{"compound": "rhombohedral YNaK2Cl6", "space_group": "R-3", "method": "PBEsol", "remark": "doubtful", "hole effective mass (harmonic mean over directions) [m_0]": 1.254, "ν_VRH": 0.368, "speed of sound (longitudinal, polycrystalline) [km s⁻¹]": 3.306, "speed of sound (shear waves, polycrystal) [km s⁻¹]": 1.510, "Debye temperature from elastic constants [K]": 165.8}
{"compound": "ThNI", "system": "I-site Br (Br_{I}) in a sheet, Br doping level: 12.5%", "method": "HSE06", "calculated widest DOS gap near the Fermi level EF [eV]": 3.947, "calculated energy separation between the highest filled and lowest empty states [eV]": 3.947}